First-principles data

According to HSE06, a complex of interstitial H and a C atom occupying an Al lattice site in α-Al2O3 (space group R-3c) (charge +1, spin 1/2, about C1 symmetry, nucleus: O with 1 C at 1.38 Å and 3 Al at 1.97 to 2.17 Å, 1.38 Å from the atom with the most spin) (remark: this charge is never the stable one) has a ¹⁷O isotropic hyperfine coupling constant of -15.4 MHz, a ¹⁷O anisotropic hfi parameter (A∥ − a)/2 of -14.4 MHz, a ¹⁷O CQ of -9.06 MHz, a ηQ of 0.21, a Voronoi spin population of the atom of 0.071 electrons and a Ns↑ − Ns↓ in the atom's PAW sphere of 0.002 electrons.
At the HSE06 level, a Co atom occupying a Hf lattice site in baddeleyite-type HfO2 (charge +1, spin 1, about C1 symmetry, nucleus: O with 3 Hf at 2.04 to 2.17 Å, 4.01 Å from the atom with the most spin) (remark: a lower, rearranged state exists; the ground state is unsure) shows a ¹⁷O isotropic hyperfine coupling constant of -3.99 MHz, a ¹⁷O anisotropic hfi parameter (A∥ − a)/2 of -3.45 MHz, a ¹⁷O CQ of 1.24 MHz, a ηQ of 0.75, a Voronoi spin population of the atom of 0.037 electrons and a Ns↑ − Ns↓ in the atom's PAW sphere of 0.001 electrons.
According to PBEsol on HSE06 geometries, a complex of an O-site vacancy and a F atom occupying an O lattice site in α-quartz SiO2 (space group P3_221) (charge 0, spin 1/2, about C1 symmetry, nucleus: O with 2 Si at 1.61 to 1.62 Å, 3.41 Å from the atom with the most spin) has a ¹⁷O isotropic hyperfine coupling constant of -35.4 MHz, a ¹⁷O anisotropic hfi parameter (A∥ − a)/2 of -2.48 MHz, a ¹⁷O CQ of -5.10 MHz and a Voronoi spin population of the atom of 0.021 electrons.